Calculated properties

| formula | symmetry | method | remark | result |
|---|---|---|---|---|
| Cu3AgAl2 | C2/c | DFT (r2SCAN) | - | minimum Cu–Cu interatomic distance 2.53 Å; minimum silver–aluminum bond distance d_min 2.62 Å |
| Y3Fe7Ni2 | R-3m | DFT (r2SCAN) | - | minimum iron–nickel bond distance d_min 2.47 Å; minimum Fe–Fe interatomic distance 2.54 Å; minimum yttrium–nickel bond distance d_min 2.95 Å; minimum yttrium–iron bond distance d_min 2.96 Å |
| V2O(PO4) | I41/amd | r2SCAN+U | metallic, and in good metals electrons carry most of the heat | electronic contribution to the thermal conductivity (WF law, PBEsol, 300 K) 2.4 W/m-K; K/μ 1.86; longitudinal sound velocity 8.75 km/s; transverse sound velocity 4.89 km/s; average sound velocity 5.45 km/s; Debye temperature (Θ_D) 723 K; minimum lattice contribution to the thermal conductivity 2.0 W/m-K |
| ZrCuZn2 | F-43m | DFT (r2SCAN) | - | formation energy per atom -0.24 eV/atom |
| Y4NiCr3O12 | P-1 | r2SCAN+U | - | saturation magnetisation μ_0M_s 0.21 T |
| Pd2ZnAl4 | P4/mmm | DFT (r2SCAN) | - | V_zz(Zn) 3.02 ×10²¹ V/m²; electric field gradient asymmetry η at the zinc nucleus 0.00; magnitude of C_Q(Zn) 8.91 MHz; position of the highest-frequency peak in the zinc NQR spectrum 2.67 MHz; V_zz(Al) -1.19 ×10²¹ V/m²; electric field gradient asymmetry η at the aluminum nucleus 0.94 |
| Sr2Au8Bi | C2/m | DFT (r2SCAN) | - | spectral extent of optical hyperbolicity 0.00 eV; average imaginary part of the interband relative permittivity (800–2500 nm) 45 |
| Y2CuSn4 | Amm2 | DFT (r2SCAN) | - | mean atomic volume 24.4 Å³ per atom |
| Co16Ni13 | I-43m | DFT (r2SCAN) | - | minimum Co–Co interatomic distance 2.20 Å; minimum cobalt–nickel bond distance d_min 2.30 Å |
| Ca3BiRu4O14 | R-3m | DFT (r2SCAN) | - | highest spin moment in any atom-centred sphere 1.41 μ_B |
| Sn5GeSe6 | C2/m | r2SCAN+rVV10 | - | bulk modulus K 56 GPa |
| Tl2Ti2O5 | C2/m | r2SCAN with spin–orbit coupling | - | valence-band spin splitting 0.00 meV; valence-band linear Rashba/Dresselhaus spin-splitting coefficient 0.00 eV Å; spin splitting Δ_CB 0.00 meV; spin-splitting coefficient α_CB 0.00 eV Å |
| RbIn2GaI8 | P-3 | r2SCAN+rVV10 | - | formation energy per atom -0.74 eV/atom |
| Zr5AuSb3 | P63/mcm | DFT (r2SCAN) | - | mean atomic volume 21.5 Å³ per atom |
| LaZnInSe3 | Cmcm | r2SCAN+rVV10 | - | formation energy per atom -1.25 eV/atom |
| LaAlGe2 | Cmcm | DFT (r2SCAN) | - | ε_2^inter(0.5 eV) 43; ε_2^inter(0.75 eV) 31; ε_2^inter(1 eV) 25; ε_2^inter(1.25 eV) 26; ε_2^inter(1.5 eV) 23; ε_2^inter(2 eV) 22 |